First-principles data

Aea2 Si2CN4(100) on I41/a NbO2(101) was studied in r2SCAN+rVV10, where its work of separation equals 1.46 J/m^2, its shortest interfacial contact distance equals 1.64 angstrom and its interface dipole equals 1.60 eV.
a film of Cu(001) on MgF2(110) was studied in r2SCAN+rVV10 (remark: this method failed a lab check: a work of adhesion's change between two substrates), where its work of separation equals 0.580 J/m^2, its work of adhesion (lesser of the work of separation and twice the metal surface energy) equals 0.577 J/m^2 and its wetting angle θ equals 136 °.